Computed values

Task: estimate the rev-vdW-DF2 result for COH adsorbed on Si-terminated NbSi2(10-12).
Answer: shortest bond from adsorbate C to surface Si 1.85 Å, shortest bond from adsorbate C to surface Nb 2.37 Å, C-O bond length within the adsorbate 1.39 Å and O-H bond length within the adsorbate 0.98 Å

Task: estimate the rev-vdW-DF2 result for Si-terminated HfSi(210) (lattice constants b < c < a) with adsorbed CH3CH2CH2.
Answer: shortest bond from adsorbate C to surface Si 1.98 Å, shortest bond from adsorbate C to surface Hf 2.78 Å, shortest bond from adsorbate H to surface Hf 2.21 Å and longest C-C bond length within the adsorbate 1.54 Å

Q: What does rev-vdW-DF2 give for CH3CH2CH2CH adsorbed on Ru/Si-terminated CsCl-type RuSi(110)?
A: The shortest bond from adsorbate C to surface Si is 1.86 Å, the shortest bond from adsorbate C to surface Ru is 2.18 Å, the shortest bond from adsorbate H to surface Ru is 1.85 Å, the C-H bond length within the adsorbate is 1.19 Å and the longest C-C bond length within the adsorbate is 1.54 Å.

Q: What does rev-vdW-DF2 give for adsorbed CH2CHCHC on the Si termination of C49-TiSi2(021) (indexed with a < c < b)?
A: The shortest bond from adsorbate C to surface Si is 1.85 Å, the shortest bond from adsorbate C to surface Ti is 2.17 Å, the longest C-C bond length within the adsorbate is 1.54 Å and the C-H bond length within the adsorbate is 1.10 Å.

Task: estimate the rev-vdW-DF2 result for cyclo[CH(SiH3)CHCHCHCH] adsorbed on Si-terminated hexagonal MoSi2(10-11).
Answer: shortest bond from adsorbate C to surface Si 1.92 Å, longest Si-H bond length within the adsorbate 1.50 Å, Si-C bond length within the adsorbate 1.90 Å and longest C-C bond length within the adsorbate 1.56 Å

Q: What does rev-vdW-DF2 give for CH3C adsorbate on PtSi(011) with Si termination, indexed with axes b < a < c (remark: the surface itself rearranges)?
A: The shortest bond from adsorbate C to surface Si is 1.86 Å, the shortest bond from adsorbate C to surface Pt is 2.40 Å, the C-C bond length within the adsorbate is 1.49 Å and the C-H bond length within the adsorbate is 1.10 Å.

Q: What does rev-vdW-DF2 give for CH3CCHC(CH3)O adsorbate on CoSi2(111), Si-terminated?
A: The shortest bond from adsorbate C to surface Si is 1.88 Å, the shortest bond from adsorbate C to surface Co is 2.14 Å, the shortest bond from adsorbate O to surface Si is 1.69 Å, the longest C-C bond length within the adsorbate is 1.53 Å and the C-O bond length within the adsorbate is 1.37 Å.

Task: estimate the rev-vdW-DF2 result for CH3CCH on Ni-terminated delta-Ni2Si(100) (axes b < a < c).
Answer: shortest bond from adsorbate C to surface Si 1.99 Å, shortest bond from adsorbate C to surface Ni 2.03 Å, C-H bond length within the adsorbate 1.10 Å and longest C-C bond length within the adsorbate 1.51 Å

Task: estimate the rev-vdW-DF2 result for CN adsorbed on Si-terminated ZrSi2(021) (axes c < a < b).
Answer: shortest bond from adsorbate C to surface Si 1.84 Å, shortest bond from adsorbate C to surface Zr 2.46 Å, shortest bond from adsorbate N to surface Zr 2.47 Å and C-N bond length within the adsorbate 1.19 Å

Task: estimate the r2SCAN+rVV10 result for CO2 on clean Si(100)-p(2×2) with buckled dimers (non-dissociative adsorption, θ = 0.85 nm⁻²).
Answer: shortest bond from adsorbate C to surface Si 1.99 Å, shortest bond from adsorbate O to surface Si 1.73 Å and largest change in C-O bond length on adsorption 0.224 Å

Task: estimate the rev-vdW-DF2 result for chd adsorbed on Si-terminated tetragonal WSi2(112) (chd: 1,3-cyclohexadiene).
Answer: shortest bond from adsorbate C to surface Si 1.98 Å and longest C-C bond length within the adsorbate 1.55 Å

Q: What does rev-vdW-DF2 give for cyclo-CH(SiCl3)CHCHCHCH adsorbed on the Ni/Si-terminated NiSi(111) surface?
A: The shortest bond from adsorbate C to surface Si is 1.91 Å, the shortest bond from adsorbate C to surface Ni is 2.15 Å, the Cl-Si bond length within the adsorbate is 2.06 Å, the Si-C bond length within the adsorbate is 1.87 Å and the longest C-C bond length within the adsorbate is 1.54 Å.

Task: estimate the rev-vdW-DF2 result for CH3CHC on a ScSi(010) surface terminated by both Sc and Si atoms (indexed with c < a < b).
Answer: shortest bond from adsorbate C to surface Si 1.88 Å, shortest bond from adsorbate C to surface Sc 2.36 Å, shortest bond from adsorbate H to surface Sc 2.24 Å, longest C-C bond length within the adsorbate 1.52 Å and longest C-H bond length within the adsorbate 1.13 Å

Task: estimate the rev-vdW-DF2 result for CH2C(CH)N adsorbate on TaSi2(10-12), Si-terminated.
Answer: shortest bond from adsorbate C to surface Si 1.92 Å, shortest bond from adsorbate C to surface Ta 2.33 Å, shortest bond from adsorbate N to surface Si 1.76 Å, shortest bond from adsorbate N to surface Ta 2.25 Å, C-H bond length within the adsorbate 1.10 Å and longest C-C bond length within the adsorbate 1.50 Å

Task: estimate the rev-vdW-DF2 result for CH3CH adsorbate on NiSi2(111), Si-terminated.
Answer: shortest bond from adsorbate C to surface Si 1.83 Å, shortest bond from adsorbate C to surface Ni 2.17 Å, C-H bond length within the adsorbate 1.10 Å and C-C bond length within the adsorbate 1.51 Å

Q: What does rev-vdW-DF2 give for cyclo[CCHCHCHCH] adsorbed on Si-terminated IrSi(011) (axes b < a < c)?
A: The shortest bond from adsorbate C to surface Si is 1.90 Å, the shortest bond from adsorbate C to surface Ir is 2.30 Å, the longest C-C bond length within the adsorbate is 1.53 Å and the longest C-H bond length within the adsorbate is 1.10 Å.